At the PBEsol level, the Hg<sub>Ga</sub> defect in UCoGa in P-62m, hexagonal (11.1% Hg) shows an electronic density of states near the Fermi level (within about 0.4 eV) of 1.543 states/eV per atom, a spin polarisation near the Fermi level of 37.88 %, a total magnetic moment per cell of 8.665 Bohr magnetons and a largest local spin magnetic moment μ<sub>spin</sub> of 1.158 Bohr magnetons.
According to LDA, the V<sub>La</sub><sup>0</sup> defect (next to 7 Sn) in La<sub>4</sub>AlSn<sub>3</sub> in Pmm2, orthorhombic (32-atom cell) has an electronic density of states near the Fermi level (within about 0.4 eV) of 0.835 states/eV per atom.
At the HSE06 level, Ho<sub>2</sub>Fe<sub>6</sub>BC<sub>3</sub> in P-6m2, hexagonal (remark: doubtful: the cells may be in different spin or electronic states, so their differences needn't come from the stated change) shows an electronic density of states near the Fermi level (within about 0.4 eV) of 0.406 states/eV per atom.
According to r2SCAN, the Te<sub>Bi</sub> defect (site 2 of 2) in barium bismuth oxide (BaBiO<sub>3</sub>) in P-1, triclinic (1 in 6) has an electronic density of states near the Fermi level (within about 0.4 eV) of 0.092 states/eV per atom.
According to PBEsol, the Ni<sub>Co</sub> defect in Ir<sub>3</sub>Co in P-6m2, hexagonal (1 in 9) has an electronic density of states near the Fermi level (within about 0.4 eV) of 1.178 states/eV per atom, a spin polarisation near the Fermi level of -0.69 %, a total magnetic moment per cell of 15.61 Bohr magnetons and a largest local spin magnetic moment μ<sub>spin</sub> of 1.652 Bohr magnetons.
At the r²SCAN+SOC level, RhSn<sub>2</sub> in Fm-3m, cubic shows an electronic density of states near the Fermi level (within about 0.4 eV) of 0.362 states/eV per atom.
At the HSE12 level, Lu substituting for Sc in Sc2NiAl8 in P4/mmm (1 in 8) shows an electronic density of states near the Fermi level (within about 0.4 eV) of 0.247 states/eV per atom.
According to PBEsol, the Rh<sub>Zn</sub><sup>0</sup> defect (next to 4 Cu, 2 Rh and 6 Zn) in RhCu<sub>2</sub>Zn<sub>5</sub> in C2/m, monoclinic (32-atom cell) has an electronic density of states near the Fermi level (within about 0.4 eV) of 0.314 states/eV per atom.
According to HSE12s, ScCoSn<sub>4</sub> in Fmmm, orthorhombic has an electronic density of states near the Fermi level (within about 0.4 eV) of 0.369 states/eV per atom.
According to HSE06, the Bi<sub>Sn</sub> defect in Ti<sub>2</sub>Sn in P6<sub>3</sub>/mmc, hexagonal (1 in 12) (remark: doubtful: the average over energy may be far from the value at the Fermi level itself, and can even change the other way) has an electronic density of states near the Fermi level (within about 0.4 eV) of 0.574 states/eV per atom.
According to BLYP, SrIr<sub>6</sub>SiAs<sub>3</sub> in P-6m2, hexagonal has an electronic density of states near the Fermi level (within about 0.4 eV) of 0.420 states/eV per atom.
At the r2SCAN level, vanadium substituting for platinum in ZrPtSe<sub>2</sub>Te<sub>2</sub> in P-3m1, trigonal (1 in 4) shows an electronic density of states near the Fermi level (within about 0.4 eV) of 0.288 states/eV per atom, a spin polarisation near the Fermi level of 13.36 %, a total magnetic moment per cell of 1.135 Bohr magnetons and a largest local spin magnetic moment μ<sub>spin</sub> of 1.629 Bohr magnetons.